Calculated properties

Compound	Case	Method	Remark	ΔEC on doping (host-core aligned) [eV]	Conduction-band-edge spectral weight after doping [%]	Sn-projected weight of the conduction-band edge [%]
Sn-doped InP (F-43m, 6.25% of P sites substituted, 1.2×10²¹ cm⁻³)	periodic array of neutral dopants, at the undoped r2SCAN+rVV10 lattice, no spin-orbit coupling	LAK on r2SCAN geometries	not checked against measurements; its carriers are neither clearly free nor bound	0.132	87	1.2